Calculated properties

rubidium barium bismuth oxide RbBaBiO4 in I4mm
functional: r²SCAN
Bi–O nearest-neighbor distance: 2.03 Å
Ba–O nearest-neighbor distance: 2.65 Å
Rb–O nearest-neighbor distance: 2.72 Å

magnesium cobalt germanide MgCo6Ge6 in Immm
functional: r²SCAN
dip position in the reflection spectrum: 410 nm
R at the reflectance dip: 39 %

rubidium silver cadmium chloride RbAg2Cd2Cl7 in I4/mmm
functional: r2SCAN+rVV10
effective mass of electrons in the (001) plane: 0.34 m_0
electron m* (∥ c): 1.2 m_0

intermetallic Zr8Bi in I4/mmm
functional: r²SCAN
average volume per atom: 23 Å³/atom

lithium protactinium titanium oxide Li3PaTi4O12 in Im-3
functional: HSE06
calculated band gap: 3.1 eV

intermetallic MnFePt2 in P4/mmm
functional: r²SCAN
net spin moment: 0.9 μ_B/atom

rubidium sodium uranium telluride Rb2NaUTe4 in P2/m
functional: r2SCAN+rVV10
density of states effective mass for electrons: 6.9 m_0
electron effective density of states (Nc) at 300 K: 4.6e+20 cm⁻³
spacing of the two lowest conduction bands in the spin channel of the CBM: 0.05 eV
effective hole mass: 2.3 m_0
hole density-of-states effective mass: 3.3 m_0
NV (300 K): 1.5e+20 cm⁻³

alpha-ZrSi in Pnma
functional: r²SCAN
ρλ along the worst axis: 33.0 ×10⁻¹⁶ Ω m²

gold iridium telluride AuIr2Te4 in Fd-3m
functional: r2SCAN+rVV10
bare conduction-electron plasma energy Ep: 2.54 eV
lowest bulk plasmon energy: 18.37 eV
opaque-surface solar absorptance α_sol: 58 %
visible light transmission (VLT) through a 10 nm film: 32 %
average interband dielectric loss factor ε″ over the 800–2500 nm band: 14

intermetallic WMo2Ga8 in C2/m
functional: r²SCAN
average volume per atom: 15 Å³/atom

TlBaPS4 in P21/m
functional: r2SCAN+rVV10
calculated band gap: 2.4 eV

lanthanum rhodium platinum bromide La4RhPtBr2 in P2/m
functional: r2SCAN+rVV10
average interband dielectric loss factor ε″ over the 800–2500 nm band: 18